Calculated properties

Compound & Symmetry & Method & Volume [Å³ per atom] \\
\hline
HfVP & Pnma & DFT-r2SCAN & 14.8 \\
SrZnGa & P63/mmc & DFT-r2SCAN & 25.2 \\